Simulation summary

With DFT (r2SCAN), we obtain for MgCu2Al (Fm-3m) a formation enthalpy of -0.19 eV atom⁻¹. With r2SCAN+rVV10, we obtain for trigonal ordered W0.75Mo0.25TeSe (P3m1, trigonal) an in-plane (ab) electron effective mass of 0.31 m_0.